First-principles data

- CoNi₂ (space group No. 71): r2SCAN meta-GGA energy of formation 0.0 eV per atom
- Cs₃NbS₄ (space group No. 62): HSE06 hybrid DFT energy of formation -1.4 eV per atom
- KLa₂Te₃(011) slab (space group No. 71): r2SCAN+rVV10 surface energy 0.5 J/m²
- ThMn6Pt21 (space group R-3): r2SCAN meta-GGA net moment 1.0 μB per atom
- Ni₃Si(0001) slab (space group No. 194), no spin: r2SCAN meta-GGA surface energy 2.0 J/m²
- SrIr₂BeB (space group No. 43): DFT (PBEsol) energy of formation -0.5 eV per atom
- Y₂NiSb₂(100) slab (space group No. 122), no spin: r2SCAN+rVV10 work function 3.7 eV
- Ba₂Y₂O₅ (space group No. 12): r2SCAN meta-GGA bulk modulus 107 GPa
- Pt₃Au(0001) slab (space group No. 164): r2SCAN meta-GGA work function 5.4 eV
- Rh₄PdCu₄Zn₇Ge₂ (space group No. 123): r2SCAN meta-GGA density 9.66 g/cm³, energy above competing phases 46 meV/atom
- NaLiO (space group No. 129), gap: HSE06, wavelength: 589, thickness: 500: r2SCAN meta-GGA theoretical Kane energy of the transition across the least direct gap 3.58 eV
- MnRhTe4 (space group P21/c): r2SCAN meta-GGA (remark: the magnetic order is undecided) net moment 0.0 μB per atom
- ordered Hf₀.₅Zr₀.₅Au(001) slab (space group No. 99), slab: large: the study of adsorption in BEEF-vdW (on RPBE's structures) spread of the adsorption energy of H over BEEF-vdW's ensemble 0.09 eV, spread of the adsorption energy of OH over BEEF-vdW's ensemble 0.18 eV, spread of the adsorption energy of H less that of OH over BEEF-vdW's ensemble 0.22 eV
- Yb₂MgMnCo₄Ni (space group No. 74): r2SCAN meta-GGA shear modulus 43 GPa, Young's modulus 112 GPa
- TiTaVIr₃Ge₂Bi (space group No. 8): HSE06 hybrid DFT theoretical least direct gap 1.71 eV
- CeThO₄ (space group No. 141): r2SCAN+rVV10 volume 14 Å³ per atom
- Hf₃Bi₂N₂ (space group No. 166): r2SCAN+D4 density 12.74 g/cm³, energy above competing phases 82 meV/atom, states at Fermi level 0.31 per eV per atom
- AgAl₃As₂Te₂ (space group No. 115): r2SCAN+rVV10 energy of formation -0.5 eV per atom
- W₄Mo₄Re₃Si₂₂ (space group No. 12): r2SCAN meta-GGA shear modulus 183 GPa, Young's modulus 434 GPa
- ordered K₀.₅Li₀.₅YGeS₃ (space group No. 2): r2SCAN+rVV10 theoretical least direct gap 2.52 eV
- Cs₂Na₃WAs₃Se (space group No. 14): r2SCAN meta-GGA shear modulus 8 GPa, Young's modulus 20 GPa
- MgP₂ (space group No. 33): the study of doping limits (r2SCAN, against HSE06's band edges) n-type doping limit below the conduction-band bottom -0.28 eV, p-type doping limit above the valence-band top -0.07 eV, lower doping limit -0.28 eV
- K₂ReO₃(001) slab (space group No. 71): r2SCAN+rVV10 surface energy 0.3 J/m²
- Sr₄Ti₂SnO₁₀ (space group No. 64): HSE06 hybrid DFT theoretical least direct gap 3.53 eV, theoretical band gap with spin-orbit coupling 3.53 eV, density 5.48 g/cm³, energy above competing phases 6 meV/atom
- Ta2WS6 (space group P63/mcm): DFT (PBEsol) net moment 0.0 μB per atom
- Ba₃HgFe₄(SO₄)₈ (space group No. 147): r2SCAN+U theoretical band gap 0.4 eV
- Ta3N5 (space group Cmcm): derived from HSE06, and from the study of doping limits (r2SCAN, against HSE06's band edges) span between the two doping limits 1.48 eV
- Ba₄Al₆O₁₂Te (space group No. 217): r2SCAN meta-GGA net moment 0.0 μB per atom
- Sr₃MgHfSi₃O₁₂ (space group No. 206): HSE06 hybrid DFT theoretical least direct gap 5.33 eV
- Ba₃TiO₅ (space group No. 152): HSE06 hybrid DFT energy of formation -2.9 eV per atom
- LaB₂C₂ (space group No. 127): r2SCAN+rVV10 net moment 0.0 μB per atom
- Mg₂V₂O₇ (space group No. 15): r2SCAN meta-GGA density 2.98 g/cm³, energy above competing phases 9 meV/atom, cohesive energy 5.74 eV/atom [expt.: Mg2V2O7 (triclinic, P-1): density = 3.26 g/cm³ (calculated from unit cell, X-ray)]